Relaxed structures from a DFT study of As on Te's site in Bi3SbTe6 (R-3m)

They can include metastable forms and reference structures, such as a clean host or a free molecule. Learned potentials proposed many of the starting structures, and made any amorphous part.

A periodic cell (AsBi18Sb6Te35, charge -1), relaxed in r2SCAN+rVV10:
60
Lattice="-4.3691 -2.5225 -10.4233 8.7383 5.045 -10.4233 0 -15.1351 0" pbc="T T T"
Te 4.363 2.519 -20.824
Sb 4.365 -7.578 -18.784
Bi 4.361 -0.023 -18.807
Te 4.377 -10.045 -17.057
Te 2.238 -6.329 -17.083
Te 2.148 1.232 -17.089
Te 4.374 -2.518 -17.022
Te 0.019 -12.69 -14.181
As 4.38 -12.6 -14.181
Te 2.257 -8.812 -14.198
Te 6.48 -8.813 -14.188
Te 4.37 -5.101 -14.159
Te 0.008 -5.044 -14.213
Te 2.131 -1.21 -14.191
Te 6.607 -1.211 -14.199
Bi 2.357 -11.427 -12.582
Bi 6.411 -11.428 -12.583
Bi 4.389 0.19 -12.596
Bi 0.032 -7.569 -12.469
Bi -2.188 -3.79 -12.451
Bi 6.574 -3.762 -12.46
Bi -2.152 -11.358 -12.446
Sb 4.381 -7.566 -12.442
Bi 2.198 -3.755 -12.449
Sb 0.017 0.009 -12.447
Te -2.192 -13.88 -10.417
Te -4.364 -10.102 -10.41
Te 0.005 -10.095 -10.398
Te 4.374 -10.093 -10.405
Te -2.179 -6.314 -10.421
Te 2.18 -6.302 -10.416
Te 6.551 -6.303 -10.424
Te -0.005 -2.533 -10.414
Te 4.37 -2.517 -10.397
Te 2.187 1.258 -10.41
Te 6.555 1.257 -10.411
Bi 0.001 -12.637 -8.388
Bi -2.171 -8.848 -8.396
Bi 2.2 -8.829 -8.373
Bi 6.534 -8.83 -8.365
Sb -0.015 -5.047 -8.362
Bi 4.359 -5.022 -8.403
Bi -2.219 -1.284 -8.393
Bi 2.164 -1.256 -8.378
Bi 6.565 -1.246 -8.375
Sb 4.367 2.517 -8.39
Te -2.23 -11.38 -6.661
Te 2.237 -11.384 -6.667
Te 0.006 -7.512 -6.653
Te 2.141 -3.816 -6.659
Te 4.374 0.058 -6.663
Te 4.369 -7.56 -6.597
Te -2.142 -3.806 -6.643
Te -0.008 -0.006 -6.604
Te 0.01 -10.093 -3.791
Te -0.022 -2.596 -3.763
Te 2.136 -6.288 -3.74
Te 2.222 1.282 -3.738
Bi -0.005 -12.615 -2.031
Sb 0.005 -5.033 -2.025

A periodic cell (AsBi18Sb6Te35, charge +1), relaxed in r2SCAN+rVV10:
60
Lattice="-4.3691 -2.5225 -10.4233 8.7383 5.045 -10.4233 0 -15.1351 0" pbc="T T T"
Sb 4.319 -7.576 -18.918
Bi 4.378 -0.029 -18.688
Te 4.286 -10.003 -17.266
Te 2.135 -13.877 -17.078
Te 2.257 -6.384 -17.073
Te 4.391 -2.565 -16.981
As 4.733 -11.663 -14.382
Te 5.993 -9.292 -14.258
Te -0.01 -5.044 -14.25
Te 0.068 -12.664 -14.227
Te 2.101 -8.708 -14.173
Te 4.353 -5.154 -14.192
Te 2.199 -1.206 -14.17
Te 6.606 -1.223 -14.156
Bi 2.411 -11.274 -12.66
Bi -2.139 -11.336 -12.528
Bi -2.145 -3.785 -12.472
Bi 2.176 -3.811 -12.503
Bi 6.608 -3.838 -12.533
Sb 0.095 0.02 -12.5
Sb 4.242 -7.601 -12.42
Bi -0.078 -7.53 -12.41
Bi 4.414 -0.145 -12.278
Bi 6.619 3.606 -12.271
Te -2.203 -13.875 -10.509
Te 6.507 -6.316 -10.471
Te 4.387 -2.508 -10.477
Te 2.193 -13.838 -10.445
Te -0.009 -10.104 -10.429
Te 4.315 -10.103 -10.426
Te -2.215 -6.285 -10.383
Te 2.149 -6.261 -10.4
Te 0.023 -2.507 -10.42
Te -4.294 -2.525 -10.331
Te 6.572 1.187 -10.311
Bi 6.512 -8.872 -8.479
Bi -2.171 -8.872 -8.431
Bi 2.148 -8.84 -8.388
Sb -0.046 -5.028 -8.374
Bi -2.169 -1.291 -8.385
Bi 2.154 -1.22 -8.385
Sb 4.377 2.494 -8.38
Bi 0.051 -12.615 -8.309
Bi 4.342 -5.135 -8.285
Bi 6.596 -1.292 -8.277
Te -2.273 -11.455 -6.712
Te -0.019 -7.512 -6.68
Te 2.123 -3.793 -6.672
Te 2.244 -11.365 -6.637
Te 4.355 -7.613 -6.603
Te -2.148 -3.75 -6.578
Te 0.018 0.01 -6.586
Te 4.378 0.079 -6.644
Te 0.026 -10.149 -3.829
Te 2.113 -6.251 -3.784
Te 0.005 -2.592 -3.712
Te 2.262 1.303 -3.734
Sb 0.029 -5.078 -2.026
Bi 0.153 -12.579 -1.906
Te -0.005 -7.561 -0.049

A periodic cell (AsBi18Sb6Te35, charge +3), relaxed in r2SCAN+rVV10:
60
Lattice="-4.3691 -2.5225 -10.4233 8.7383 5.045 -10.4233 0 -15.1351 0" pbc="T T T"
Sb 4.364 -7.542 -18.857
Bi 4.329 -0.102 -18.916
Te 4.374 -9.975 -17.063
Te 2.269 -6.334 -17.085
Te 4.337 -2.517 -17.015
Te 2.319 1.258 -16.937
As 4.331 2.087 -15.421
Te 0.012 -5.006 -14.267
Te 2.076 -1.316 -14.257
Te 2.247 -8.827 -14.16
Te 6.513 -8.818 -14.169
Te 4.367 -5.099 -14.16
Te 6.641 -1.293 -14.223
Te 0.064 -12.656 -14.123
Bi 4.371 0.159 -13.08
Sb 4.432 -7.587 -12.552
Bi -0.01 -7.522 -12.571
Sb -0.036 -15.135 -12.494
Bi -2.236 -11.344 -12.453
Bi -2.128 -3.819 -12.461
Bi 2.193 -3.77 -12.426
Bi 6.552 -3.782 -12.393
Bi 6.696 -11.265 -12.233
Bi 2.037 -11.244 -12.249
Te 8.714 -10.079 -10.459
Te 4.369 -2.43 -10.464
Te -2.173 -13.9 -10.428
Te -4.346 -10.094 -10.415
Te 0.012 -10.081 -10.444
Te 4.384 -10.063 -10.351
Te -2.181 -6.346 -10.449
Te 2.157 -6.304 -10.354
Te 6.558 -6.313 -10.393
Te -0.022 -2.536 -10.403
Te 2.235 1.261 -10.36
Te 6.544 1.253 -10.402
Sb 0.184 -5.166 -8.556
Sb 4.182 2.409 -8.561
Bi 4.424 -4.975 -8.429
Bi 2.145 -1.341 -8.356
Bi -0.016 -12.621 -8.344
Bi 2.241 -8.856 -8.267
Bi -2.255 -8.822 -8.255
Bi 6.533 -8.75 -8.3
Bi 6.515 -1.279 -8.35
Bi -2.158 -16.332 -8.23
Te 2.254 -11.435 -6.655
Te 0.032 -7.498 -6.673
Te 2.113 -3.863 -6.686
Te 4.322 0.047 -6.7
Te -2.252 -11.396 -6.63
Te 4.382 -7.515 -6.581
Te -2.341 -3.744 -6.465
Te 0.02 0.009 -6.547
Te 0.002 -10.057 -3.828
Te 2.11 -6.281 -3.765
Te 2.263 1.306 -3.751
Te -0.024 -2.562 -3.706
Bi 0.034 -12.52 -2.081
Sb 0.018 -5.015 -2.026

A periodic cell (AsBi18Sb6Te35, charge +2, atomic moments summing to 0.6 μB), relaxed in r2SCAN+rVV10:
60
Lattice="-4.3691 -2.5225 -10.4233 8.7383 5.045 -10.4233 0 -15.1351 0" pbc="T T T"
Sb 4.367 -7.542 -18.848
Bi 4.354 -0.081 -18.835
Te 4.368 -9.982 -17.076
Te 2.267 -6.326 -17.09
Te 4.401 -2.546 -17.046
Te 2.312 1.284 -16.86
As 4.271 2.111 -15.272
Te 0.021 -12.666 -14.166
Te 2.246 -8.814 -14.181
Te 0.02 -5.023 -14.238
Te 2.086 -1.32 -14.245
Te 6.644 -1.275 -14.224
Te 6.483 -8.806 -14.14
Te 4.36 -5.103 -14.149
Bi 4.357 0.175 -13.034
Sb -0.036 -15.141 -12.49
Bi -2.194 -11.334 -12.458
Bi 2.212 -11.331 -12.509
Sb 4.394 -7.575 -12.491
Bi -0.007 -7.548 -12.503
Bi -2.142 -3.813 -12.47
Bi 2.191 -3.774 -12.407
Bi 6.552 -3.781 -12.411
Bi 6.66 -11.257 -12.236
Te 0.117 -10.135 -10.507
Te 8.707 -10.084 -10.459
Te -2.171 -13.898 -10.435
Te -4.349 -10.092 -10.42
Te 4.36 -10.079 -10.384
Te -2.183 -6.325 -10.429
Te 6.539 -6.321 -10.402
Te -0.029 -2.518 -10.416
Te 4.374 -2.439 -10.447
Te 2.234 1.254 -10.367
Te 6.549 1.268 -10.388
Te 2.114 -6.287 -10.33
Sb 4.187 2.393 -8.545
Bi -0.004 -12.624 -8.384
Bi -2.182 -8.854 -8.364
Sb 0.085 -5.115 -8.438
Bi 4.392 -4.968 -8.422
Bi 2.146 -1.33 -8.378
Bi 6.546 -1.266 -8.364
Bi 2.226 -8.845 -8.307
Bi 6.521 -8.766 -8.301
Bi -2.163 -16.352 -8.243
Te -2.247 -11.4 -6.663
Te 2.242 -11.429 -6.666
Te 0.025 -7.5 -6.673
Te 2.114 -3.845 -6.662
Te 4.328 0.047 -6.699
Te 0.011 -15.121 -6.566
Te 4.371 -7.522 -6.589
Te -2.307 -3.738 -6.474
Te 2.254 -13.832 -3.754
Te 0 -10.058 -3.813
Te 2.11 -6.265 -3.755
Te -0.039 -2.56 -3.719
Bi 0.021 -12.527 -2.059
Sb 0.005 -5.009 -2.027

A periodic cell (AsBi18Sb6Te35, charge -1), relaxed in r2SCAN+rVV10:
60
Lattice="-4.3691 -2.5225 -10.4233 8.7383 5.045 -10.4233 0 -15.1351 0" pbc="T T T"
Bi 4.369 0.114 -18.953
Sb 4.36 -7.577 -18.805
Te 4.373 -10.053 -17.132
Te 2.238 -6.333 -17.076
Te 4.366 -2.45 -17.088
Te 2.167 1.253 -17.145
Te -0.007 -12.689 -14.186
Te 2.24 -8.803 -14.198
Te 4.368 -5.103 -14.197
Te -0.056 -5.012 -14.186
Te 2.116 -1.23 -14.187
Te 6.605 -1.225 -14.196
Te 4.436 2.556 -14.176
Te 6.516 -8.814 -14.132
Bi -2.192 -11.361 -12.474
Bi 2.217 -11.363 -12.491
Sb 4.381 -7.56 -12.466
Bi 0.015 -7.545 -12.479
Bi 2.182 -3.787 -12.477
Bi 6.586 -3.784 -12.49
Sb 0.001 -0.005 -12.454
Bi 4.378 0.028 -12.481
Bi -2.266 -3.735 -12.343
Bi 6.673 3.853 -12.302
Te -2.182 -13.858 -10.416
Te -0.003 -10.086 -10.424
Te 4.35 -10.083 -10.425
Te -2.173 -6.328 -10.427
Te 2.182 -6.304 -10.421
Te 6.535 -6.282 -10.422
As -4.366 -2.521 -10.422
Te 0.013 -2.528 -10.421
Te 4.371 -2.525 -10.423
Te 8.736 -2.523 -10.422
Te 6.548 1.245 -10.426
Te 2.183 1.26 -10.428
Bi 6.657 -8.886 -8.541
Bi -2.28 -1.316 -8.506
Bi -0.006 -12.637 -8.374
Bi -2.211 -8.826 -8.367
Bi 2.2 -8.821 -8.353
Bi 4.354 -5.07 -8.357
Sb -0.01 -5.049 -8.384
Bi 2.163 -1.254 -8.374
Bi 6.567 -1.252 -8.365
Sb 4.38 2.526 -8.386
Te -0.058 -15.167 -6.668
Te -2.235 -11.387 -6.656
Te 2.249 -11.385 -6.66
Te 4.43 -7.601 -6.656
Te -0.002 -7.507 -6.653
Te -2.149 -3.799 -6.706
Te 2.121 -3.808 -6.651
Te 4.374 0.074 -6.663
Te 0.003 -10.163 -3.759
Te 2.133 -6.282 -3.766
Te 2.199 -13.861 -3.71
Te -0.01 -2.561 -3.715
Sb 0.015 -5.036 -2.042
Bi 0 -12.725 -1.893

A periodic cell (AsBi18Sb6Te35, charge +1), relaxed in r2SCAN+rVV10:
60
Lattice="-4.3691 -2.5225 -10.4233 8.7383 5.045 -10.4233 0 -15.1351 0" pbc="T T T"
Bi 4.453 0.129 -19.002
Sb 4.357 -7.513 -18.81
Te 2.241 -6.294 -17.151
Te 4.323 -2.416 -17.152
Te 2.17 1.214 -17.148
Te 4.279 -9.88 -16.907
Te 0.075 -5.17 -14.423
Te 4.362 -12.597 -14.227
Te 4.328 -5.094 -14.157
Te 6.576 -1.288 -14.164
Te 2.098 -1.221 -14.184
Te 0.037 -12.691 -14.149
Te 2.26 -8.818 -14.1
Te 6.523 -8.757 -14.11
Bi -2.249 -3.942 -12.808
Bi 2.14 -3.836 -12.583
Bi 6.541 3.742 -12.608
Sb -0.023 -15.12 -12.452
Bi -2.205 -11.408 -12.464
Bi 0.013 -7.584 -12.495
Bi 2.196 -11.345 -12.366
Sb 4.395 -7.562 -12.374
Bi 6.585 -3.824 -12.433
Bi 4.368 -0.011 -12.435
Te -2.178 -6.332 -10.475
Te 6.566 1.281 -10.478
Te -2.153 -13.849 -10.362
Te 0 -10.092 -10.408
Te 4.454 -10.087 -10.405
Te 2.15 -6.284 -10.434
Te 6.587 -6.323 -10.392
As -3.427 -2.514 -10.44
Te -0.666 -2.538 -10.402
Te 4.26 -2.521 -10.442
Te 2.164 1.241 -10.39
Sb 4.364 -12.594 -8.456
Bi 6.546 -1.238 -8.464
Bi -2.22 -8.776 -8.377
Bi 2.168 -8.824 -8.427
Sb -0.075 -5.071 -8.382
Bi 4.36 -5.038 -8.444
Bi 0.013 -12.589 -8.305
Bi 2.137 -1.222 -8.261
Bi 6.549 -8.774 -8.248
Bi -2.254 -16.242 -8.041
Te -2.25 -11.325 -6.656
Te 2.297 -11.332 -6.685
Te 2.126 -3.84 -6.684
Te 4.352 0.041 -6.692
Te 4.384 -7.561 -6.627
Te 0.013 -7.524 -6.642
Te -2.173 -3.841 -6.619
Te 0.082 -15.025 -6.411
Te -0.117 -2.702 -3.956
Te 2.247 -13.83 -3.812
Te 2.132 -6.336 -3.759
Te -0.012 -10.179 -3.744
Sb -0.011 -5.1 -2.076
Bi 0.143 -12.756 -1.853
Te 0.005 -7.559 -0.021

A periodic cell (AsBi18Sb6Te35, charge -1), relaxed in r2SCAN+rVV10:
60
Lattice="-4.3691 -2.5225 -10.4233 8.7383 5.045 -10.4233 0 -15.1351 0" pbc="T T T"
Sb 4.361 -7.584 -18.806
Bi 4.367 -0.012 -18.788
Te 4.434 -10.059 -17.149
Te 2.236 -6.33 -17.074
Te 2.144 1.231 -17.085
Te 4.364 -2.515 -17.013
Te 4.371 2.52 -14.253
Te 2.238 -8.8 -14.194
Te 6.504 -8.801 -14.196
Te 0.003 -5.017 -14.202
Te 6.597 -1.227 -14.189
Te -0.003 -12.745 -14.113
Te 4.307 -5.073 -14.117
Te 2.096 -1.244 -14.13
Bi -2.18 -11.354 -12.483
Bi 2.201 -11.356 -12.477
Sb 4.378 -7.553 -12.46
Bi 0.011 -7.549 -12.489
Bi 6.567 -3.783 -12.479
Bi 4.376 0.013 -12.479
Bi 6.56 3.776 -12.482
Bi -2.055 -3.721 -12.319
Bi 2.078 -3.726 -12.328
Sb -0.001 -0.114 -12.303
Te -2.196 -13.851 -10.424
Te 2.191 -13.855 -10.419
Te -0.002 -10.087 -10.424
Te 4.37 -10.087 -10.423
Te 8.721 -10.086 -10.423
Te -2.189 -6.323 -10.428
Te 2.195 -6.324 -10.424
Te 6.553 -6.304 -10.424
As 0.001 -2.523 -10.424
Te 4.39 -2.525 -10.424
Te 6.554 1.263 -10.426
Sb -0.004 -4.92 -8.557
Bi -2.071 -1.319 -8.532
Bi 2.058 -1.323 -8.526
Bi -0.012 -12.628 -8.364
Bi -2.2 -8.82 -8.366
Bi 2.177 -8.825 -8.365
Bi 6.546 -8.825 -8.365
Bi 4.358 -5.07 -8.359
Bi 6.548 -1.252 -8.367
Sb 4.356 2.502 -8.395
Te -2.238 -11.377 -6.653
Te 2.24 -11.39 -6.652
Te 0.002 -7.435 -6.737
Te -2.096 -3.793 -6.721
Te 2.11 -3.801 -6.72
Te 0 -0.027 -6.653
Te 4.315 0.033 -6.731
Te 4.364 -7.574 -6.583
Te 0.006 -10.084 -3.839
Te 2.126 -6.268 -3.775
Te 0.056 -2.548 -3.694
Te 2.258 1.282 -3.701
Bi 0.006 -12.586 -2.059
Sb 0.01 -5.022 -2.036
Te 0.001 -7.566 -0.002

A periodic cell (AsBi18Sb6Te35, charge +1), relaxed in r2SCAN+rVV10:
60
Lattice="-4.3691 -2.5225 -10.4233 8.7383 5.045 -10.4233 0 -15.1351 0" pbc="T T T"
Te 4.365 -5.038 -20.836
Bi 4.388 -0.021 -18.852
Sb 4.395 -7.613 -18.823
Te 4.441 -10.098 -17.207
Te 2.109 -13.904 -17.114
Te 2.278 -6.369 -17.083
Te 4.429 -2.51 -17.048
Te -0.068 -12.553 -14.37
Te 2.239 -8.839 -14.163
Te 6.439 -8.792 -14.17
Te 0.047 -5.045 -14.181
Te 2.136 -1.222 -14.228
Te 4.384 2.506 -14.235
Te 4.276 -5.073 -14.108
Te 6.617 -1.187 -14.131
Sb -0.177 -15.131 -12.788
Bi 2.155 -11.353 -12.585
Bi -2.2 -3.784 -12.596
Bi -2.205 -11.336 -12.502
Bi 6.509 -3.769 -12.467
Bi 4.368 -0.005 -12.451
Bi 6.543 -11.329 -12.437
Bi 0.019 -7.55 -12.411
Sb 4.365 -7.529 -12.403
Bi 2.116 -3.599 -12.285
Te -2.218 -13.846 -10.468
As 0.451 -1.706 -10.459
Te 4.329 -10.161 -10.445
Te 0.004 -10.144 -10.433
Te 2.197 -6.284 -10.404
Te 6.563 -6.307 -10.448
Te -2.145 -6.25 -10.411
Te 4.402 -2.514 -10.371
Te 1.815 0.677 -10.407
Te 6.532 1.26 -10.392
Bi -2.014 -1.247 -8.568
Bi 2.208 -8.836 -8.456
Bi 6.554 -8.834 -8.47
Bi -0.044 -12.673 -8.357
Bi -2.208 -8.852 -8.429
Bi 4.401 -5.089 -8.373
Sb 0.033 -5.069 -8.253
Bi 6.597 -1.262 -8.317
Sb 4.378 2.477 -8.236
Bi 2.245 -1.412 -8.053
Te 2.212 -11.36 -6.667
Te 4.398 -7.596 -6.678
Te 0.017 -7.483 -6.695
Te -2.115 -3.769 -6.706
Te -2.248 -11.374 -6.648
Te 2.188 -3.979 -6.48
Te -0.045 -0.031 -6.546
Te 4.495 0.075 -6.487
Te 2.082 -13.907 -3.972
Te -0.049 -10.047 -3.826
Te 2.111 -6.255 -3.681
Te 0.014 -2.594 -3.729
Bi -0.036 -12.584 -2.106
Sb 0.018 -5.051 -1.905
Te 0.034 0.011 -0.047

A periodic cell (AsBi18Sb6Te35, charge +1), relaxed in r2SCAN+rVV10:
60
Lattice="-4.3691 -2.5225 -10.4233 8.7383 5.045 -10.4233 0 -15.1351 0" pbc="T T T"
Sb 4.356 -7.543 -18.849
Bi 4.412 -0.021 -18.68
Te 4.395 -9.966 -17.08
Te 2.241 -6.315 -17.119
Te 4.394 -2.543 -17.04
Te 2.521 -13.678 -16.553
As 4.12 2.38 -14.686
Te -0.09 -12.676 -14.219
Te 2.224 -8.798 -14.216
Te 6.502 -8.817 -14.156
Te 0.025 -5.065 -14.24
Te 4.356 -5.129 -14.171
Te 2.08 -1.313 -14.212
Te 6.6 -1.247 -14.218
Bi 2.271 -11.449 -12.779
Bi 4.33 0.12 -12.777
Bi -0.003 -7.578 -12.457
Sb 4.373 -7.594 -12.47
Bi -2.125 -3.833 -12.484
Bi 6.543 -3.783 -12.459
Sb -0.061 -0.037 -12.55
Bi -2.2 -11.331 -12.426
Bi 2.197 -3.812 -12.428
Bi 6.719 3.87 -12.247
Te 4.368 -2.466 -10.452
Te 6.524 1.271 -10.451
Te -2.187 -13.895 -10.429
Te 0.041 -10.12 -10.446
Te 4.368 -10.121 -10.444
Te 6.546 -6.357 -10.402
Te -2.238 -6.294 -10.404
Te 2.189 -6.328 -10.431
Te -0.017 -2.518 -10.435
Te 8.717 -2.514 -10.425
Te 2.203 1.272 -10.388
Sb 4.166 -12.728 -8.632
Bi 4.361 -4.998 -8.451
Bi -0.059 -12.596 -8.381
Bi -2.15 -8.864 -8.44
Bi 2.207 -8.837 -8.379
Sb 0.016 -5.076 -8.428
Bi 2.17 -1.322 -8.381
Bi 6.555 -1.239 -8.373
Bi 6.556 -8.78 -8.262
Bi -2.116 -1.221 -8.293
Te -2.264 -11.38 -6.667
Te 2.227 -11.412 -6.719
Te 0.022 -7.516 -6.692
Te -2.059 -3.828 -6.658
Te 2.119 -3.845 -6.676
Te 4.331 0.061 -6.718
Te 4.366 -7.531 -6.623
Te 0.012 0.002 -6.579
Te -0.001 -10.058 -3.82
Te 2.233 1.283 -3.786
Te 2.107 -6.282 -3.744
Te -0.013 -2.579 -3.734
Bi -0.007 -12.543 -2.071
Sb -0.022 -5.032 -2.041
Te 0.012 0.004 -0.036

A periodic cell (AsBi36Sb12Te71, charge -1), relaxed in r2SCAN+rVV10:
120
Lattice="-4.3691 -12.6126 10.4233 -13.1074 2.5225 10.4233 -13.1074 -2.5225 -10.4233" pbc="T T T"
Te -15.333 -3.804 -6.687
Te -15.352 -6.246 -3.757
Te -17.453 -2.603 -3.756
Te -8.757 -2.6 -3.759
As -13.108 -2.523 -3.782
Bi -13.108 -4.852 -2.185
Bi -15.126 -1.359 -2.186
Bi -11.09 -1.359 -2.19
Bi -15.283 -8.803 -2.039
Sb -17.467 -5.038 -2.021
Sb -8.748 -5.037 -2.027
Bi -19.637 -1.267 -2.04
Bi -6.576 -1.27 -2.045
Te -15.294 -11.349 -0.018
Te -17.478 -7.573 -0.007
Te -13.102 -7.563 -0.001
Te -19.666 -3.781 -0.007
Te -15.289 -3.782 -0.007
Te -10.922 -3.781 -0.006
Te -6.55 -3.78 -0.002
Te -8.745 -0.002 0.006
Te -4.373 -0.002 -0.011
Bi -19.677 -13.861 2.035
Bi -15.257 -13.849 2.044
Bi -21.849 -10.119 2.031
Sb -17.47 -10.092 2.021
Bi -13.1 -10.071 1.992
Bi -24.038 -6.298 2.023
Bi -19.643 -6.298 2.03
Bi -15.291 -6.295 2.007
Bi -10.921 -6.292 2.005
Bi -6.572 -6.293 2.03
Bi -26.211 -2.519 2.029
Sb -21.844 -2.512 2.018
Bi -17.467 -2.526 2.007
Sb -13.107 -2.52 1.987
Bi -8.75 -2.529 2.012
Sb -4.369 -2.511 2.015
Te -17.476 -12.561 3.732
Te -24.089 -8.862 3.72
Te -19.605 -8.861 3.722
Te -15.348 -8.861 3.716
Te -10.864 -8.862 3.713
Te -6.618 -8.863 3.722
Te -21.845 -4.98 3.72
Te -13.109 -4.976 3.715
Te -4.372 -4.977 3.723
Te -23.985 -1.283 3.735
Te -19.718 -1.293 3.716
Te -15.234 -1.294 3.713
Te -10.987 -1.296 3.72
Te -6.5 -1.294 3.721
Te -21.851 -12.618 3.782
Te -13.099 -12.607 3.775
Te -26.213 -5.038 3.786
Te -17.471 -5.042 3.779
Te -8.746 -5.043 3.784
Te -21.847 -7.569 6.624
Te -13.112 -7.581 6.623
Te -4.357 -7.554 6.62
Te -17.489 0.003 6.625
Te -8.721 0.007 6.62
Te -24.081 -11.319 6.686
Te -19.577 -11.327 6.661
Te -15.372 -11.333 6.659
Te -10.873 -11.322 6.687
Te -6.615 -11.316 6.685
Te -26.211 -7.625 6.687
Te -17.473 -7.637 6.687
Te -8.74 -7.637 6.688
Te -23.966 -3.721 6.665
Te -19.72 -3.748 6.685
Te -15.233 -3.75 6.688
Te -10.981 -3.75 6.687
Te -6.492 -3.747 6.687
Te -13.108 -0.067 6.689
Sb -26.21 -10.087 8.412
Bi -21.828 -10.103 8.374
Sb -17.479 -10.108 8.395
Bi -13.132 -10.113 8.375
Sb -8.741 -10.095 8.411
Bi -4.365 -10.072 8.374
Bi -24.028 -6.284 8.376
Bi -19.675 -6.316 8.374
Bi -15.284 -6.317 8.38
Bi -10.938 -6.319 8.377
Bi -6.539 -6.313 8.378
Bi -17.479 -2.508 8.379
Sb -13.107 -2.521 8.413
Bi -8.737 -2.508 8.378
Bi -15.303 1.258 8.384
Bi -10.907 1.258 8.377
Te -26.213 -12.614 10.406
Te -21.839 -12.61 10.423
Te -17.475 -12.612 10.419
Te -24.022 -8.823 10.399
Te -19.657 -8.829 10.408
Te -15.293 -8.829 10.418
Te -10.93 -8.829 10.411
Te -6.555 -8.831 10.407
Te -21.843 -5.043 10.409
Te -17.477 -5.045 10.419
Te -13.107 -5.043 10.416
Te -8.739 -5.046 10.408
Te -15.291 -1.259 10.416
Te -10.925 -1.259 10.409
Bi -24.01 -11.352 12.415
Bi -19.652 -11.353 12.429
Bi -15.309 -11.356 12.435
Bi -10.954 -11.368 12.411
Sb -21.848 -7.567 12.425
Sb -13.11 -7.575 12.426
Bi -15.283 -3.774 12.449
Bi -17.48 -7.587 12.455
Te -21.848 -10.021 14.138
Te -13.11 -10.024 14.142
Te -15.235 -6.339 14.145
Te -17.482 -10.095 14.209
Te -15.228 -8.79 17.105
Te -17.475 -10.089 20.825

A periodic cell (AsBi18Sb6Te35, charge +1), relaxed in HSE06:
60
Lattice="-4.3691 -2.5225 -10.4233 8.7383 5.045 -10.4233 0 -15.1351 0" pbc="T T T"
Sb 4.352 -7.539 -18.851
Bi 4.425 -0.025 -18.671
Te 4.395 -9.954 -17.104
Te 2.244 -6.318 -17.147
Te 4.392 -2.546 -17.069
Te 2.554 1.475 -16.523
As 4.118 2.377 -14.661
Te -0.091 -12.685 -14.204
Te 2.23 -8.8 -14.198
Te 0.031 -5.067 -14.206
Te 2.075 -1.308 -14.204
Te 6.602 -1.241 -14.198
Te 6.513 -8.796 -14.136
Te 4.358 -5.131 -14.141
Bi 2.26 -11.455 -12.786
Bi 4.32 0.113 -12.786
Sb -0.065 -0.039 -12.562
Bi 0.003 -7.579 -12.453
Sb 4.381 -7.598 -12.471
Bi -2.117 -3.835 -12.475
Bi 6.546 -3.777 -12.453
Bi -2.198 -11.329 -12.421
Bi 2.199 -3.811 -12.422
Bi 6.734 3.882 -12.237
Te 4.369 -10.126 -10.45
Te 6.523 1.275 -10.456
Te -2.189 -13.897 -10.432
Te 0.033 -10.119 -10.442
Te 6.543 -6.361 -10.4
Te -2.238 -6.292 -10.402
Te 2.186 -6.329 -10.431
Te -0.021 -2.517 -10.436
Te 4.361 -2.482 -10.444
Te 8.721 -2.512 -10.43
Te 2.219 1.28 -10.369
Sb 4.151 2.397 -8.627
Bi -2.15 -8.866 -8.455
Bi 4.356 -4.999 -8.458
Bi -0.072 -12.597 -8.389
Bi 2.206 -8.844 -8.389
Sb 0.018 -5.079 -8.427
Bi 2.165 -1.331 -8.388
Bi 6.551 -1.238 -8.386
Bi 6.561 -8.769 -8.252
Bi -2.115 -1.22 -8.301
Te -2.273 -11.378 -6.697
Te 2.204 -11.42 -6.745
Te 0.02 -7.512 -6.722
Te -2.052 -3.831 -6.683
Te 2.116 -3.848 -6.699
Te 4.319 0.048 -6.743
Te 4.364 -7.537 -6.648
Te -0.001 -0.004 -6.609
Te -0.001 -10.054 -3.783
Te 2.241 1.29 -3.759
Te 2.105 -6.278 -3.717
Te 0.009 -2.579 -3.712
Bi -0.006 -12.533 -2.057
Sb -0.021 -5.021 -2.044
Te 0.002 -0.001 -0.046

A periodic cell (AsBi18Sb6Te35, charge -1), relaxed in HSE06:
60
Lattice="-4.3691 -2.5225 -10.4233 8.7383 5.045 -10.4233 0 -15.1351 0" pbc="T T T"
Te 4.363 2.519 -20.824
Sb 4.357 -7.581 -18.795
Bi 4.356 -0.025 -18.817
Te 4.374 -10.036 -17.091
Te 2.241 -6.338 -17.114
Te 4.371 -2.524 -17.06
Te 2.132 1.223 -17.122
Te 2.272 -8.804 -14.166
Te 6.474 -8.806 -14.155
Te 0.014 -5.04 -14.175
Te 2.125 -1.202 -14.158
Te 6.623 -1.203 -14.165
Te 0.024 -12.698 -14.147
As 4.387 -12.597 -14.145
Te 4.373 -5.11 -14.127
Bi 2.363 -11.424 -12.571
Bi 6.415 -11.426 -12.571
Bi 4.393 0.193 -12.586
Bi 0.037 -7.567 -12.457
Bi -2.148 -11.354 -12.434
Sb 4.387 -7.563 -12.432
Bi -2.183 -3.787 -12.441
Bi 2.203 -3.752 -12.437
Bi 6.577 -3.759 -12.447
Sb 0.024 0.012 -12.435
Te -2.192 -13.879 -10.418
Te -4.364 -10.102 -10.41
Te 0.006 -10.096 -10.398
Te 4.374 -10.093 -10.405
Te -2.178 -6.314 -10.421
Te 2.18 -6.302 -10.416
Te 6.551 -6.303 -10.424
Te -0.005 -2.534 -10.413
Te 4.369 -2.516 -10.398
Te 2.187 1.258 -10.41
Te 6.555 1.257 -10.41
Bi -0.004 -12.64 -8.398
Bi -2.173 -8.851 -8.408
Bi 2.196 -8.832 -8.385
Bi 6.529 -8.833 -8.376
Sb -0.02 -5.051 -8.372
Bi 4.354 -5.025 -8.415
Bi -2.222 -1.286 -8.405
Bi 2.158 -1.259 -8.389
Bi 6.561 -1.25 -8.386
Sb 4.36 2.514 -8.402
Te -2.246 -11.388 -6.695
Te 2.244 -11.392 -6.7
Te 0.004 -7.504 -6.685
Te -2.136 -3.813 -6.676
Te 2.126 -3.824 -6.691
Te 4.369 0.065 -6.697
Te 4.363 -7.564 -6.635
Te -0.015 -0.008 -6.64
Te 0.013 -10.087 -3.753
Te 2.134 -6.28 -3.709
Te -0.018 -2.606 -3.73
Te 2.239 1.292 -3.706
Bi 0 -12.612 -2.021
Sb 0.013 -5.031 -2.014
